First-principles data

* MnSbS2Br (space group C2/m): r2SCAN+rVV10 EFG Vzz (Sb) -20.6 ×10²¹ V/m², antimony electric field gradient (EFG) asymmetry parameter 0.12, Sb quadrupolar coupling constant CQ (absolute value) 270 MHz, max. NQR freq. (Sb) 80.8 MHz, EFG Vzz (Br) -11.0 ×10²¹ V/m², bromine electric field gradient (EFG) asymmetry parameter 0.07
* Ca2Pd2GaAl (space group Ibam): r2SCAN meta-GGA EFG Vzz (Al) 0.78 ×10²¹ V/m², aluminum electric field gradient (EFG) asymmetry parameter 0.79, Al quadrupolar coupling constant CQ (absolute value) 2.77 MHz, max. NQR freq. (Al) 0.759 MHz
* C32H28N6NiO4 (space group P-1): r2SCAN+rVV10 EFG Vzz (Ni) -9.78 ×10²¹ V/m², nickel electric field gradient (EFG) asymmetry parameter 0.32, Ni quadrupolar coupling constant CQ (absolute value) 38.3 MHz, max. NQR freq. (Ni) 19.5 MHz
* C13H11NSSe (space group P-1): r2SCAN+rVV10 EFG Vzz (N) -9.34 ×10²¹ V/m², nitrogen electric field gradient (EFG) asymmetry parameter 0.30, N quadrupolar coupling constant CQ (absolute value) 4.61 MHz, max. NQR freq. (N) 3.81 MHz, EFG Vzz (Se) -65.1 ×10²¹ V/m², selenium electric field gradient (EFG) asymmetry parameter 0.45
* RbIrF6 (space group R-3m): r2SCAN meta-GGA EFG Vzz (Rb) 2.25 ×10²¹ V/m², rubidium electric field gradient (EFG) asymmetry parameter 0.00, Rb quadrupolar coupling constant CQ (absolute value) 7.25 MHz, max. NQR freq. (Rb) 3.62 MHz, EFG Vzz (F) 17.1 ×10²¹ V/m², fluorine electric field gradient (EFG) asymmetry parameter 0.28
* Tl3ThCl7 (space group Cm): r2SCAN+rVV10 EFG Vzz (Th) 7.17 ×10²¹ V/m², thorium electric field gradient (EFG) asymmetry parameter 0.71, Th quadrupolar coupling constant CQ (absolute value) 539 MHz, max. NQR freq. (Th) 150 MHz
* Na3BiCd2O6 (space group C2/m): r2SCAN meta-GGA EFG Vzz (Bi) -4.38 ×10²¹ V/m², bismuth electric field gradient (EFG) asymmetry parameter 0.86, Bi quadrupolar coupling constant CQ (absolute value) 44.7 MHz, max. NQR freq. (Bi) 6.98 MHz, EFG Vzz (Cd) 5.29 ×10²¹ V/m², cadmium electric field gradient (EFG) asymmetry parameter 0.19
* Zr4RhPd3 (space group Pm): r2SCAN meta-GGA EFG Vzz (Rh) 6.88 ×10²¹ V/m², rhodium electric field gradient (EFG) asymmetry parameter 0.26
* La8Ir3Te4Se (space group R-3m): r2SCAN+rVV10 EFG Vzz (Se) 0.67 ×10²¹ V/m², selenium electric field gradient (EFG) asymmetry parameter 0.00
* CaCo2Si3 (space group Cmcm): r2SCAN meta-GGA EFG Vzz (Ca) -1.50 ×10²¹ V/m², calcium electric field gradient (EFG) asymmetry parameter 0.57, Ca quadrupolar coupling constant CQ (absolute value) 1.48 MHz, max. NQR freq. (Ca) 0.307 MHz, EFG Vzz (Co) -2.74 ×10²¹ V/m², cobalt electric field gradient (EFG) asymmetry parameter 0.27
* Tl2YBiS4 (space group P2/m): r2SCAN+rVV10 EFG Vzz (Y) 1.83 ×10²¹ V/m², yttrium electric field gradient (EFG) asymmetry parameter 0.27, EFG Vzz (Bi) 3.68 ×10²¹ V/m², bismuth electric field gradient (EFG) asymmetry parameter 0.04, Bi quadrupolar coupling constant CQ (absolute value) 37.6 MHz, max. NQR freq. (Bi) 6.26 MHz
* C10H19NO (space group P21): r2SCAN+rVV10 EFG Vzz (O) -14.4 ×10²¹ V/m², oxygen electric field gradient (EFG) asymmetry parameter 0.38, O quadrupolar coupling constant CQ (absolute value) 8.91 MHz, max. NQR freq. (O) 2.60 MHz, EFG Vzz (N) -6.89 ×10²¹ V/m², nitrogen electric field gradient (EFG) asymmetry parameter 0.33
* Ca2Ag2Au15 (space group R-3m): r2SCAN meta-GGA EFG Vzz (Ca) 1.54 ×10²¹ V/m², calcium electric field gradient (EFG) asymmetry parameter 0.00, Ca quadrupolar coupling constant CQ (absolute value) 1.52 MHz, max. NQR freq. (Ca) 0.326 MHz, EFG Vzz (Ag) 4.74 ×10²¹ V/m², silver electric field gradient (EFG) asymmetry parameter 0.00
* MgPt3Ga3 (space group R-3): r2SCAN meta-GGA EFG Vzz (Mg) 0.99 ×10²¹ V/m², magnesium electric field gradient (EFG) asymmetry parameter 0.00, Mg quadrupolar coupling constant CQ (absolute value) 4.76 MHz, max. NQR freq. (Mg) 1.43 MHz, EFG Vzz (Ga) 7.84 ×10²¹ V/m², gallium electric field gradient (EFG) asymmetry parameter 0.54
* Li4Ca5Pt4 (space group I4/m): r2SCAN meta-GGA EFG Vzz (Li) 0.12 ×10²¹ V/m², lithium electric field gradient (EFG) asymmetry parameter 0.28, Li quadrupolar coupling constant CQ (absolute value) 0.114 MHz, max. NQR freq. (Li) 0.058 MHz
* ScFe10Si2 (space group Immm): r2SCAN meta-GGA EFG Vzz (Sc) -1.97 ×10²¹ V/m², scandium electric field gradient (EFG) asymmetry parameter 0.29, Sc quadrupolar coupling constant CQ (absolute value) 10.5 MHz, max. NQR freq. (Sc) 2.22 MHz, EFG Vzz (Si) -3.73 ×10²¹ V/m², silicon electric field gradient (EFG) asymmetry parameter 0.24
* Ca2LaZn2In2 (space group R-3m): r2SCAN meta-GGA EFG Vzz (Ca) 1.11 ×10²¹ V/m², calcium electric field gradient (EFG) asymmetry parameter 0.00, Ca quadrupolar coupling constant CQ (absolute value) 1.10 MHz, max. NQR freq. (Ca) 0.235 MHz, EFG Vzz (La) 1.25 ×10²¹ V/m², lanthanum electric field gradient (EFG) asymmetry parameter 0.00
* BiInSn2Se5 (space group Cmc21): r2SCAN+rVV10 EFG Vzz (Bi) 2.99 ×10²¹ V/m², bismuth electric field gradient (EFG) asymmetry parameter 0.63, Bi quadrupolar coupling constant CQ (absolute value) 30.5 MHz, max. NQR freq. (Bi) 4.92 MHz, EFG Vzz (In) -6.55 ×10²¹ V/m², indium electric field gradient (EFG) asymmetry parameter 0.91
* La2YGaN (space group P4/mmm): r2SCAN meta-GGA EFG Vzz (Ga) -2.56 ×10²¹ V/m², gallium electric field gradient (EFG) asymmetry parameter 0.00, Ga quadrupolar coupling constant CQ (absolute value) 10.6 MHz, max. NQR freq. (Ga) 5.30 MHz, EFG Vzz (N) 0.92 ×10²¹ V/m², nitrogen electric field gradient (EFG) asymmetry parameter 0.00
* Ca2Pt2Sn (space group C2/c): r2SCAN meta-GGA EFG Vzz (Ca) 2.51 ×10²¹ V/m², calcium electric field gradient (EFG) asymmetry parameter 0.93, Ca quadrupolar coupling constant CQ (absolute value) 2.48 MHz, max. NQR freq. (Ca) 0.481 MHz, EFG Vzz (Sn) -5.38 ×10²¹ V/m², tin electric field gradient (EFG) asymmetry parameter 0.30
* CrCo6Al5 (space group Cmmm): r2SCAN meta-GGA EFG Vzz (Cr) -0.44 ×10²¹ V/m², chromium electric field gradient (EFG) asymmetry parameter 0.76, Cr quadrupolar coupling constant CQ (absolute value) 1.60 MHz, max. NQR freq. (Cr) 0.876 MHz
* CaSbF5 (space group C2/c): r2SCAN meta-GGA EFG Vzz (Ca) -3.11 ×10²¹ V/m², calcium electric field gradient (EFG) asymmetry parameter 0.29, Ca quadrupolar coupling constant CQ (absolute value) 3.06 MHz, max. NQR freq. (Ca) 0.651 MHz, EFG Vzz (Sb) 10.9 ×10²¹ V/m², antimony electric field gradient (EFG) asymmetry parameter 0.60
* Ca4RhSb (space group C2/c): r2SCAN meta-GGA EFG Vzz (Rh) -10.3 ×10²¹ V/m², rhodium electric field gradient (EFG) asymmetry parameter 0.67, EFG Vzz (Sb) 7.81 ×10²¹ V/m², antimony electric field gradient (EFG) asymmetry parameter 0.01, Sb quadrupolar coupling constant CQ (absolute value) 102 MHz, max. NQR freq. (Sb) 30.7 MHz
* Cs2Fe(CO3)2 (space group C2/m): r2SCAN+U EFG Vzz (C) 2.79 ×10²¹ V/m², carbon electric field gradient (EFG) asymmetry parameter 0.10